r2SCAN meta-GGA predicts that Hf2MoCo (space group P4/mmm) has a plasma frequency of 4.51 eV, an rms Fermi velocity ⟨v_F²⟩^(1/2) of 4.13 ×10⁵ m/s, a ρλ of 11.1 ×10⁻¹⁶ Ω m², a minimum plasma frequency of 4.03 eV, a highest plasma frequency ωp in any direction of 5.34 eV and a product of resistivity and electron mean free path along the most favourable axis of 8.15 ×10⁻¹⁶ Ω m². r2SCAN meta-GGA predicts that Ge2 O1 Sc2 Sr2 (space group I4/mmm) has a plasma frequency of 0.77 eV, an rms Fermi velocity ⟨v_F²⟩^(1/2) of 3.85 ×10⁵ m/s, a ρλ of 398 ×10⁻¹⁶ Ω m², a minimum plasma frequency of 0.19 eV, a highest plasma frequency ωp in any direction of 0.93 eV and a product of resistivity and electron mean free path along the most favourable axis of 278 ×10⁻¹⁶ Ω m². r2SCAN meta-GGA gives Al2 Zn5 (space group P4/mbm) a plasma frequency of 7.44 eV, an rms Fermi velocity ⟨v_F²⟩^(1/2) of 10.5 ×10⁵ m/s, a ρλ of 10.3 ×10⁻¹⁶ Ω m², a minimum plasma frequency of 6.26 eV, a highest plasma frequency ωp in any direction of 9.37 eV and a product of resistivity and electron mean free path along the most favourable axis of 7.40 ×10⁻¹⁶ Ω m². r2SCAN meta-GGA gives Ca1 Sn1 Zn1 (space group P63/mmc) a plasma frequency of 1.55 eV, an rms Fermi velocity ⟨v_F²⟩^(1/2) of 5.13 ×10⁵ m/s, a ρλ of 123 ×10⁻¹⁶ Ω m², a minimum plasma frequency of 0.74 eV, a highest plasma frequency ωp in any direction of 1.83 eV and a product of resistivity and electron mean free path along the most favourable axis of 92.8 ×10⁻¹⁶ Ω m². r2SCAN meta-GGA predicts that Ir1 Mg4 Sn1 (space group P-1) has a plasma frequency of 2.41 eV, an rms Fermi velocity ⟨v_F²⟩^(1/2) of 3.86 ×10⁵ m/s, a ρλ of 36.4 ×10⁻¹⁶ Ω m², a minimum plasma frequency of 2.03 eV, a highest plasma frequency ωp in any direction of 2.80 eV and a product of resistivity and electron mean free path along the most favourable axis of 28.9 ×10⁻¹⁶ Ω m². r2SCAN meta-GGA predicts that Cu1 Ga3 Gd2 (space group P3m1) has a plasma frequency of 1.81 eV, an rms Fermi velocity ⟨v_F²⟩^(1/2) of 3.99 ×10⁵ m/s, a ρλ of 64.6 ×10⁻¹⁶ Ω m², a minimum plasma frequency of 1.09 eV, a highest plasma frequency ωp in any direction of 2.08 eV and a product of resistivity and electron mean free path along the most favourable axis of 50.9 ×10⁻¹⁶ Ω m². r2SCAN meta-GGA gives Zr2CoRu (space group P4/mmm) a plasma frequency of 4.31 eV, an rms Fermi velocity ⟨v_F²⟩^(1/2) of 4.99 ×10⁵ m/s, a ρλ of 14.1 ×10⁻¹⁶ Ω m², a minimum plasma frequency of 4.21 eV, a highest plasma frequency ωp in any direction of 4.36 eV and a product of resistivity and electron mean free path along the most favourable axis of 13.8 ×10⁻¹⁶ Ω m². r2SCAN meta-GGA gives Ba1 O6 Pt1 Ta1 (space group P312) a plasma frequency of 0.38 eV, an rms Fermi velocity ⟨v_F²⟩^(1/2) of 1.12 ×10⁵ m/s, a ρλ of 443 ×10⁻¹⁶ Ω m², a minimum plasma frequency of 0.21 eV, a highest plasma frequency ωp in any direction of 0.45 eV and a product of resistivity and electron mean free path along the most favourable axis of 359 ×10⁻¹⁶ Ω m². r2SCAN meta-GGA gives Ba2Si3 (space group Cmcm) a plasma frequency of 3.05 eV, an rms Fermi velocity ⟨v_F²⟩^(1/2) of 4.96 ×10⁵ m/s, a ρλ of 27.7 ×10⁻¹⁶ Ω m², a minimum plasma frequency of 1.21 eV, a highest plasma frequency ωp in any direction of 4.63 eV and a product of resistivity and electron mean free path along the most favourable axis of 12.6 ×10⁻¹⁶ Ω m². r2SCAN meta-GGA gives Ca3Zn2In4 (space group C2/m) a plasma frequency of 3.37 eV, an rms Fermi velocity ⟨v_F²⟩^(1/2) of 6.11 ×10⁵ m/s, a ρλ of 29.4 ×10⁻¹⁶ Ω m², a minimum plasma frequency of 2.82 eV, a highest plasma frequency ωp in any direction of 4.13 eV and a product of resistivity and electron mean free path along the most favourable axis of 19.5 ×10⁻¹⁶ Ω m². r2SCAN meta-GGA predicts that ordered ScMg0.5Zn2.5 (space group Amm2) has a plasma frequency of 4.60 eV, an rms Fermi velocity ⟨v_F²⟩^(1/2) of 5.48 ×10⁵ m/s, a ρλ of 13.8 ×10⁻¹⁶ Ω m², a minimum plasma frequency of 4.05 eV, a highest plasma frequency ωp in any direction of 5.27 eV and a product of resistivity and electron mean free path along the most favourable axis of 10.4 ×10⁻¹⁶ Ω m². r2SCAN meta-GGA predicts that Ir1 O6 Rh1 Ta1 (space group P42nm) has a plasma frequency of 0.31 eV, an rms Fermi velocity ⟨v_F²⟩^(1/2) of 1.61 ×10⁵ m/s, a minimum plasma frequency of 0.20 eV, a highest plasma frequency ωp in any direction of 0.35 eV, a product of resistivity and electron mean free path along the most favourable axis of 914 ×10⁻¹⁶ Ω m² and a charge-current spin polarization Pj of -71 %. r2SCAN meta-GGA gives Au3 Sn3 Sr1 (space group Pmmn) a plasma frequency of 3.77 eV, an rms Fermi velocity ⟨v_F²⟩^(1/2) of 6.39 ×10⁵ m/s, a ρλ of 24.1 ×10⁻¹⁶ Ω m², a minimum plasma frequency of 3.32 eV, a highest plasma frequency ωp in any direction of 4.26 eV and a product of resistivity and electron mean free path along the most favourable axis of 19.9 ×10⁻¹⁶ Ω m². r2SCAN meta-GGA predicts that Am1 Cu1 O1 Se1 (space group P4/nmm) has a plasma frequency of 0.86 eV, an rms Fermi velocity ⟨v_F²⟩^(1/2) of 1.02 ×10⁵ m/s, a ρλ of 75.4 ×10⁻¹⁶ Ω m², a minimum plasma frequency of 0.68 eV, a highest plasma frequency ωp in any direction of 0.93 eV and a product of resistivity and electron mean free path along the most favourable axis of 64.9 ×10⁻¹⁶ Ω m². r2SCAN meta-GGA gives FeB-type YPt (space group Pnma) a plasma frequency of 3.83 eV, an rms Fermi velocity ⟨v_F²⟩^(1/2) of 4.68 ×10⁵ m/s, a ρλ of 16.6 ×10⁻¹⁶ Ω m², a minimum plasma frequency of 3.13 eV, a highest plasma frequency ωp in any direction of 4.24 eV and a product of resistivity and electron mean free path along the most favourable axis of 13.8 ×10⁻¹⁶ Ω m². r2SCAN meta-GGA predicts that Au5Ga2Sb2 (space group P-1) has a plasma frequency of 5.64 eV, an rms Fermi velocity ⟨v_F²⟩^(1/2) of 8.50 ×10⁵ m/s, a ρλ of 14.0 ×10⁻¹⁶ Ω m², a minimum plasma frequency of 5.03 eV, a highest plasma frequency ωp in any direction of 6.47 eV and a product of resistivity and electron mean free path along the most favourable axis of 11.2 ×10⁻¹⁶ Ω m².